Within transition-state theory on rev-vdW-DF2//r2SCAN+rVV10 (no better than guessing on published processes), the initial uptake of tetrakis(dimethylamido)hafnium after the inhibitor trimethoxy(phenyl)silane (100 Pa; a full layer wherever it stays) on bare W(110) versus amorphous Si3N4 with 4.3 NH2 and 4.3 NH per nm² (precursor at 10 Pa) (remark: this method missed its lab check on sticking probabilities; first steps on ideal surfaces, not a film's selectivity; one patch of a glass that a learned potential made; the slab has a lower form; this approach missed its lab check on selectivity; uptake on W(110) may be too high) is found to have a log10 of the W(110)/Si3N4 uptake rate ratio at 150 °C of -5.4, a log10 of the W(110)/Si3N4 uptake rate ratio at 250 °C of -4.4 and a log10 of the W(110)/Si3N4 uptake rate ratio at 350 °C of -3.7.